First-principles data

decomposition of the SiBr adsorbate to Br and Si adatoms on tungsten (110) by optB88-vdW//rev-vdW-DF2 (remark: the same calculation in rev-vdW-DF2 missed its lab check; the saddle is mainly another motion than the bond's breaking) → activation barrier from the adsorbed reactant 0.29 eV
bond scission in SiBr2Cl2* yielding SiBr2Cl* + Cl* on Si-terminated TiSi(210) (axes chosen so that b < c < a) by r2SCAN+rVV10//rev-vdW-DF2 (remark: the same calculation in rev-vdW-DF2 missed its lab check; only an estimate, as no saddle converged) → activation barrier from the adsorbed reactant 0.40 eV, energy of the transition state relative to the gas-phase reactant -0.32 eV